Relaxed structures from a DFT study of Au on Si's site next to interstitial Na in Si (Fd-3m)

They can include metastable forms and reference structures, such as a clean host or a free molecule. Learned potentials proposed many of the starting structures, and made any amorphous part.

A periodic cell (AuNaSi215), relaxed in HSE06:
217
Lattice="16.3327 0 0 0 0 16.3327 0 -16.3327 0" pbc="T T T"
Si 6.135 -15.542 0.57
Si 8.72 -2.131 0.614
Si 0.695 -15.659 0.686
Na 8.846 -15.655 0.681
Si 11.586 -15.663 0.69
Si 3.406 -12.927 0.685
Si 8.857 -12.865 0.679
Si 14.297 -12.937 0.684
Si 0.675 -10.208 0.681
Si 6.121 -10.196 0.679
Si 11.583 -10.194 0.68
Si 3.394 -7.49 0.68
Si 8.85 -7.489 0.68
Si 14.295 -7.475 0.682
Si 0.693 -4.757 0.684
Si 6.124 -4.783 0.675
Si 11.544 -4.757 0.686
Si 3.453 -2.039 0.704
Si 14.293 -2.044 0.684
Si 4.793 -14.284 2.036
Si 15.66 -14.299 2.043
Si 2.039 -11.566 2.041
Si 12.953 -11.55 2.037
Si 4.756 -8.845 2.044
Si 10.216 -8.843 2.042
Si 15.654 -8.84 2.041
Si 2.037 -6.132 2.046
Si 7.485 -6.136 2.043
Si 12.924 -6.116 2.038
Si 10.144 -3.389 2.021
Si 15.658 -3.401 2.043
Si 2.066 -0.684 2.044
Si 7.478 -11.546 2.052
Si 4.799 -3.423 2.073
Au 7.263 -0.75 2.11
Si 12.927 -0.694 2.053
Si 10.249 -14.21 2.16
Si 3.453 -15.677 3.399
Si 14.293 -15.657 3.403
Si 0.695 -12.944 3.403
Si 6.127 -12.914 3.416
Si 3.394 -10.203 3.404
Si 8.852 -10.195 3.408
Si 14.31 -10.204 3.406
Si 0.672 -7.482 3.405
Si 6.122 -7.491 3.406
Si 11.58 -7.488 3.404
Si 3.402 -4.779 3.403
Si 8.845 -4.783 3.412
Si 14.279 -4.751 3.4
Si 0.693 -2.042 3.401
Si 11.511 -2.028 3.388
Si 8.719 -15.586 3.489
Si 11.625 -12.866 3.463
Si 6.153 -2.213 3.572
Si 12.9 -3.386 4.746
Si 10.143 -0.661 4.748
Si 2.072 -14.311 4.752
Si 12.939 -14.303 4.781
Si 4.756 -11.559 4.765
Si 15.662 -11.581 4.761
Si 10.205 -11.542 4.791
Si 2.03 -8.846 4.765
Si 7.485 -8.844 4.769
Si 12.943 -8.846 4.764
Si 4.76 -6.137 4.772
Si 10.215 -6.135 4.765
Si 15.645 -6.114 4.76
Si 2.053 -3.403 4.763
Si 4.799 -0.714 4.782
Si 15.658 -0.684 4.761
Si 7.474 -14.211 4.85
Si 7.504 -3.522 4.881
Si 0.693 -15.657 6.116
Si 11.544 -15.659 6.116
Si 6.124 -15.648 6.143
Si 3.406 -12.934 6.124
Si 14.301 -12.935 6.13
Si 0.678 -10.213 6.125
Si 6.122 -10.203 6.129
Si 11.582 -10.194 6.136
Si 3.393 -7.492 6.127
Si 8.85 -7.49 6.13
Si 14.297 -7.481 6.125
Si 0.681 -4.759 6.119
Si 11.568 -4.762 6.122
Si 8.844 -2.052 6.142
Si 3.402 -2.043 6.138
Si 14.279 -2.04 6.11
Si 8.852 -12.88 6.179
Si 6.114 -4.836 6.196
Si 4.758 -14.293 7.495
Si 10.209 -14.286 7.492
Si 15.664 -14.297 7.48
Si 2.041 -11.574 7.483
Si 12.937 -11.571 7.485
Si 7.48 -11.538 7.516
Si 4.758 -8.848 7.487
Si 10.213 -8.843 7.49
Si 15.654 -8.847 7.485
Si 7.49 -6.167 7.527
Si 2.037 -6.124 7.483
Si 12.933 -6.122 7.482
Si 4.76 -3.412 7.497
Si 10.215 -3.405 7.494
Si 15.645 -3.4 7.473
Si 2.037 -0.686 7.491
Si 7.485 -0.683 7.495
Si 12.924 -0.678 7.476
Si 3.394 -15.654 8.85
Si 8.85 -15.653 8.848
Si 14.295 -15.655 8.834
Si 0.679 -12.932 8.844
Si 6.122 -12.928 8.849
Si 11.578 -12.931 8.847
Si 3.399 -10.212 8.844
Si 14.294 -10.208 8.847
Si 0.682 -7.487 8.847
Si 11.575 -7.484 8.844
Si 8.85 -4.77 8.849
Si 14.297 -4.765 8.841
Si 0.673 -2.045 8.841
Si 11.58 -2.045 8.848
Si 8.851 -10.194 8.857
Si 6.118 -7.505 8.864
Si 3.393 -4.767 8.852
Si 6.122 -2.046 8.85
Si 2.032 -14.294 10.206
Si 7.486 -14.29 10.203
Si 12.945 -14.29 10.2
Si 4.759 -11.57 10.207
Si 10.216 -11.565 10.201
Si 15.655 -11.57 10.207
Si 2.043 -8.848 10.208
Si 7.487 -8.846 10.206
Si 12.933 -8.847 10.207
Si 4.758 -6.128 10.208
Si 10.213 -6.13 10.202
Si 15.654 -6.126 10.207
Si 2.031 -3.405 10.206
Si 7.485 -3.41 10.204
Si 12.943 -3.404 10.206
Si 4.756 -0.684 10.204
Si 10.216 -0.683 10.202
Si 15.654 -0.681 10.199
Si 6.118 -10.188 11.548
Si 0.675 -15.655 11.568
Si 6.121 -15.653 11.556
Si 11.583 -15.653 11.554
Si 3.389 -12.93 11.558
Si 8.85 -12.923 11.553
Si 14.298 -12.932 11.57
Si 0.682 -10.209 11.568
Si 11.574 -10.209 11.568
Si 3.399 -7.485 11.571
Si 8.851 -7.497 11.553
Si 14.294 -7.488 11.567
Si 0.678 -4.766 11.573
Si 6.122 -4.769 11.563
Si 11.582 -4.776 11.553
Si 3.394 -2.045 11.563
Si 8.852 -2.048 11.555
Si 14.31 -2.047 11.563
Si 4.749 -14.294 12.908
Si 10.227 -14.28 12.903
Si 15.654 -14.294 12.934
Si 2.038 -11.571 12.931
Si 12.936 -11.569 12.929
Si 7.498 -11.522 12.882
Si 4.759 -8.847 12.929
Si 10.216 -8.841 12.924
Si 15.655 -8.848 12.929
Si 7.48 -6.156 12.898
Si 2.041 -6.123 12.933
Si 12.938 -6.126 12.93
Si 4.757 -3.405 12.919
Si 10.205 -3.431 12.901
Si 15.662 -3.402 12.941
Si 2.039 -0.681 12.926
Si 7.478 -0.693 12.906
Si 12.953 -0.677 12.91
Si 8.857 -15.652 14.225
Si 6.073 -12.828 14.188
Si 8.852 -4.82 14.24
Si 11.625 -2.103 14.226
Si 3.406 -15.658 14.287
Si 14.297 -15.657 14.296
Si 0.686 -12.936 14.295
Si 11.573 -12.93 14.289
Si 3.389 -10.199 14.289
Si 8.85 -10.194 14.283
Si 14.298 -10.211 14.291
Si 0.679 -7.484 14.291
Si 6.122 -7.49 14.287
Si 11.578 -7.487 14.29
Si 3.406 -4.764 14.294
Si 14.301 -4.77 14.294
Si 6.127 -2.056 14.274
Si 0.696 -2.043 14.304
Si 7.433 -14.145 15.505
Si 10.227 -11.543 15.64
Si 7.487 -8.843 15.65
Si 12.945 -8.84 15.65
Si 10.209 -6.133 15.646
Si 7.474 -3.491 15.571
Si 10.249 -0.801 15.571
Si 4.793 -0.676 15.645
Si 2.052 -14.296 15.656
Si 12.93 -14.294 15.654
Si 15.654 -11.574 15.653
Si 4.749 -11.549 15.654
Si 2.032 -8.846 15.653
Si 4.758 -6.135 15.653
Si 15.665 -6.12 15.656
Si 2.072 -3.392 15.67
Si 12.939 -3.422 15.663
Si 15.66 -0.683 15.659
